Simulation summary

Compound & Space group & System & Functional & net atomic charge of C from Bader analysis, defect charge state +2 [e] & net atomic charge of C from Bader analysis, defect charge state +1 [e] & net atomic charge of C from Bader analysis, defect charge state 0 [e] & net atomic charge of C from Bader analysis, defect charge state -1 [e] & net atomic charge of C from Bader analysis, defect charge state -2 [e] \\
\hline
Ge4SeS3 & P-1 & interstitial C, an ordered alloy & r2SCAN+rVV10 & -0.94 & -1.00 & -1.08 & -1.09 & -1.15 \\